[PBE+D3(BJ)] 3R-gallium selenide, 2D form, layer count 2: cleavage energy = 0.32 J/m²
[PET-OMat-S (machine-learned potential)] orthorhombic VWN2 (No. 44): bulk modulus = 364 GPa
[PBE] orthorhombic VTa3Si4 (No. 25), W substitutional on Ta (W_Ta) (site 2 of 3), dopant: W, 16.7%: density of states within about 0.4 eV of the Fermi level = 0.467 states/eV per atom
[vdW-DF2] orthorhombic MgScGaO4 (No. 74), neutral O vacancy (V_O) (next to 2 Ga, 1 Mg and 1 Sc), supercell size: 28 atoms, reference: pure elements (remark: doubtful: it includes the strain energy of another functional's geometry): defect formation energy = 5.41 eV
[PET-MAD-S 1.6 (machine-learned potential)] InAlPSb (R3m): energy of formation = -0.34 eV per atom
[r2SCAN+D3(BJ)-ATM] InAlP2 (R3m), neutral Al vacancy (site 2 of 4), 48-atom cell, from the pure elements (remark: doubtful: it includes the strain energy of another functional's geometry): defect formation energy = 5.37 eV
[LDA] niobium nitride, thin film exposing the (11-20) face, ca. 9 Å thick, outermost niobium exchanged for tantalum: density of states within about 0.2 eV of the Fermi level = 0.575 states/eV per atom
[PBEsol] TiNbC2 (R-3m), (11-20) surface, 7.7 Å film: work function = 3.90 eV
[HSE06@PBE] Sr3CaHg2Sn2 (P-4m2): calculated band gap = 0.40 eV
[PBE] SrNi2As2 (I4/mmm), neutral As interstitial, under +1.2% of biaxial strain in the (001) plane (on the ordered crystal's own axes), 25-atom cell: density of states within about 0.4 eV of the Fermi level = 0.609 states/eV per atom
[PBE] GeSiO4 (Pmn21), (100) surface, 8.4 Å film: ionization potential = 6.84 eV
[PBE] tetragonal WSi2 (I4/mmm), (110) surface, 9.1 Å film (remark: doubtful: it includes the strain energy of another functional's geometry): surface energy = 2.24 J/m²
[PBE+D2] rhombohedral Zn6S4TeSe (No. 146) (remark: doubtful: it includes the strain energy of another functional's geometry): energy of formation = -0.70 eV per atom
[LDA] trigonal TiSSe (No. 156), 2D form, layer count 2 (remark: doubtful): work function = 5.64 eV
[vdW-DF-cx] tetragonal ordered Si2.5Ge1.5C(1 0 0) surface (No. 119), 7.2 Å slab (remark: doubtful: it includes the strain energy of another functional's geometry): surface energy = 1.26 J/m²
[PBE] triclinic AlIn3Ga2N6 (No. 1): hole mass (harmonic mean over directions) = 0.291 m_e, energy of mixing from AlIn5N6 and AlGa5N6 in the P31m structure = 15.01 meV/atom